Simulation summary

Task: estimate the HSE06 on r2SCAN geometries result for a Ga atom (neighbours O at 1.84, 1.89, 1.97 and 2.15 Å; H at 1.65 Å; nearest metal In at 3.03 Å; 1.65 Å from the defect) at an O vacancy holding one H (charge -1; as H on metal; the missing O was bonded to 1 In, 1 Ga and 1 Zn; nearest metals Ga at 1.7 Å, Zn at 1.9 Å, Zn at 2.9 Å, In at 3.2 Å and In at 3.6 Å) in low-density amorphous structure of InGaZnO$_4$ at 5.24 grams per cubic centimetre (remark: such values missed their lab check; a learned potential made the glass; it may ionize in a larger cell; metals trap two of the electrons, and in HSE06 such forms are almost never as stable as charge +1; the sign means little, as η is near 1).
Answer: gallium-71 quadrupolar coupling C_Q -12.3 MHz and quadrupolar asymmetry 0.81